DFT results

## tetragonal Rb₂GeCl₅F (#107)
r2SCAN+rVV10 results
n(Cl 3p) per atom summed over filled states: 5.5
barycentre of the filled part of the Cl 3p band referenced to the valence band edge Ev: -1.45 eV
n(F 2p) per atom summed over filled states: 5.6
barycentre of the filled part of the F 2p band referenced to the valence band edge Ev: -3.22 eV